DFT results

Calculations on F trapped at a vacancy of Si in TaSi2 (P6222) (F next to 1 Si and 1 Ta) with PBEsol on rescaled r²SCAN geometries (remark: not checked against measurements) yield an interstitial F–vacancy binding energy without zero-point correction (positive = attractive) of 2.77 eV and a trapping energy of interstitial fluorine at the vacancy (positive if trapping is favourable, including r2SCAN zero-point energy) of 2.79 eV. With RPBE on rescaled r²SCAN geometries, we obtain for F bound to the Co vacancy in CoSi (#198) (F coordinated by 1 Si) (remark: not checked against measurements) an interstitial F–vacancy binding energy without zero-point correction (positive = attractive) of 2.76 eV and a trapping energy of interstitial fluorine at the vacancy (positive if trapping is favourable, including r2SCAN zero-point energy) of 2.78 eV.